{"formula": "monoclinic hafnia", "sg": "P2_1/c, #14", "case": "Sc–N defect pair (Sc_Hf–N_O), charge +1, spin 1/2, on the O site with 3 Hf at a mean 2.08 Å, about C1 symmetry, nucleus: Sc with 6 O at 2.05 to 2.26 Å and 1 N at 2.13 Å, part of the defect, 2.13 Å from the atom with the most spin", "xc": "PBEsol on HSE06 geometries", "net spin on the atom (in its Voronoi cell) [electrons]": -0.001}
{"formula": "4H-silicon carbide", "case": "Sc–Ga defect pair (Sc_Si–Ga_Si), 4H polytype, charge -1, spin 1/2, on the hexagonal site of Si and the quasi-cubic site of Si, about Cs symmetry, nucleus: C with 3 Si at 1.82 to 1.85 Å and 1 Sc at 2.10 Å, 3.59 Å from the atom with the most spin, mean of 2 alike", "xc": "r2SCAN on HSE06 geometries", "net spin on the atom (in its Voronoi cell) [electrons]": 0.030}
{"formula": "A-type lanthana", "case": "Ni at the La position (Ni_La), charge 0, spin 3/2, about C3v symmetry, nucleus: La with 7 O at 2.34 to 2.74 Å, 3.34 Å from the atom with the most spin, mean of 3 alike", "xc": "PBEsol on HSE06 geometries", "net spin on the atom (in its Voronoi cell) [electrons]": 0.000}
{"formula": "tetragonal ZrSiO4 (zirconium orthosilicate)", "sg": "I4_1/amd, #141", "case": "F–F defect pair (F_O–F_O), charge +1, spin 1/2, about C2 symmetry, nucleus: Zr with 6 O at 2.14 to 2.33 Å and 2 F at 2.32 Å, with the most spin", "xc": "r2SCAN on HSE06 geometries", "remark": "this charge is never the stable one", "net spin on the atom (in its Voronoi cell) [electrons]": 0.704}
{"formula": "germanium-I", "case": "vacancy–C defect pair (V_Ge–C_Ge), at the measured lattice, charge -1, spin 1/2, about Cs symmetry, nucleus: Ge with 4 Ge at 2.44 to 2.48 Å, 3.55 Å from the atom with the most spin", "xc": "DD-PBE0 on HSE06 geometries", "remark": "sensitive to the k-mesh", "net spin on the atom (in its Voronoi cell) [electrons]": 0.038}
{"formula": "monoclinic zirconium dioxide", "sg": "P2_1/c, #14", "case": "La–Ga defect pair (La_Zr–Ga_Zr), charge -1, spin 1/2, about C1 symmetry, nucleus: La with 7 O at 2.24 to 2.52 Å, part of the defect, 4.44 Å from the atom with the most spin", "xc": "HSE06", "remark": "this charge is never the stable one", "net spin on the atom (in its Voronoi cell) [electrons]": 0.014, "net s spin on the atom (in its PAW sphere) [electrons]": 0.002, "net p spin on the atom (in its PAW sphere) [electrons]": 0.008, "net d spin on the atom (in its PAW sphere) [electrons]": 0.002, "net f spin on the atom (in its PAW sphere) [electrons]": 0.002}
{"formula": "diamond cubic silicon", "sg": "Fd-3m, #227", "case": "S–N defect pair (S_Si–N_Si), charge 0, spin 1/2, about C3v symmetry, nucleus: Si with 1 N at 1.83 Å and 3 Si at 2.36 to 2.42 Å, 4.58 Å from the atom with the most spin, mean of 3 alike", "xc": "DD-PBE0 on HSE06 geometries", "remark": "the cell is far too small for this state; sensitive to the k-mesh", "net spin on the atom (in its Voronoi cell) [electrons]": 0.020}
{"formula": "HfZrO4 (HZO)", "sg": "Pc, #7", "case": "Ta–C defect pair (Ta_Hf–C_O), polar orthorhombic phase, Hf and Zr in alternate (001) planes, charge 0, spin 1/2, on the O site with 2 Hf and 1 Zr at a mean 2.11 Å, about C1 symmetry, nucleus: C with 1 Ta at 1.97 Å, 1 Hf at 2.23 Å and 1 Zr at 2.26 Å, part of the defect and with the most spin", "xc": "r2SCAN on HSE06 geometries", "remark": "this charge is never the stable one", "net spin on the atom (in its Voronoi cell) [electrons]": 0.670}
{"formula": "HfSiO4", "sg": "I41/amd", "case": "La on Hf's site next to interstitial H, charge -1, spin 1/2, about C1 symmetry, nucleus: La with 8 O at 2.31 to 2.50 Å and 1 H at 2.62 Å, part of the defect, 2.62 Å from the atom with the most spin", "xc": "PBEsol on HSE06 geometries", "remark": "this charge is never the stable one", "net spin on the atom (in its Voronoi cell) [electrons]": 0.000}
{"formula": "cubic MgO (magnesia)", "sg": "Fm-3m, #225", "case": "Ti–B defect pair (Ti_Mg–B_Mg), charge -1, spin 1, about Cs symmetry, nucleus: B with 1 O at 1.35 Å, 1 Ti at 2.17 Å and 2 Mg at 2.51 Å, part of the defect, 2.17 Å from the atom with the most spin", "xc": "HSE06", "net spin on the atom (in its Voronoi cell) [electrons]": 0.380, "net s spin on the atom (in its PAW sphere) [electrons]": 0.044, "net p spin on the atom (in its PAW sphere) [electrons]": 0.158}
{"formula": "wurtzite gallium(III) nitride", "case": "vacancy–Sn defect pair (V_Ga–Sn_Ga), charge +1, spin 3/2, about Cs symmetry, nucleus: Sn with 4 N at 1.99 to 2.08 Å, part of the defect, 4.67 Å from the atom with the most spin", "xc": "r2SCAN on HSE06 geometries", "remark": "the ground state is unsure", "net spin on the atom (in its Voronoi cell) [electrons]": -0.002}
{"formula": "rutile stannic oxide", "case": "Ag at the Sn position (Ag_Sn), charge 0, spin 1/2, about C2h symmetry, nucleus: Sn with 6 O at 2.06 to 2.07 Å, 5.73 Å from the atom with the most spin, mean of 4 alike", "xc": "PBEsol on HSE06 geometries", "net spin on the atom (in its Voronoi cell) [electrons]": 0.000}
{"formula": "w-aluminum nitride", "case": "Sr at the Al position (Sr_Al), charge +2, spin 3/2, about Cs symmetry, nucleus: N with 4 Al at 1.85 to 1.91 Å, 2.78 Å from the atom with the most spin, mean of 2 alike", "xc": "r2SCAN on HSE06 geometries", "remark": "the ground state is unsure", "net spin on the atom (in its Voronoi cell) [electrons]": 0.066}
{"formula": "β-silicon nitride", "case": "Ti–B defect pair (Ti_Si–B_Si), charge 0, spin 1/2, about Cs symmetry, nucleus: Si with 4 N at 1.73 to 1.76 Å, 3.21 Å from the atom with the most spin, mean of 2 alike", "xc": "PBEsol on HSE06 geometries", "net spin on the atom (in its Voronoi cell) [electrons]": 0.002}
{"formula": "C", "sg": "Fd-3m", "case": "Au on C's site, charge -2, spin 1/2, about Cs symmetry, nucleus: C with 4 C at 1.49 to 1.57 Å, 1.49 Å from the atom with the most spin, mean of 2 alike", "xc": "r2SCAN on HSE06 geometries", "net spin on the atom (in its Voronoi cell) [electrons]": -0.004}